Calculations on cubic MnRhTe (F-43m, #216) with SOGGA yield a Debye temperature from elastic constants of 235.3 K.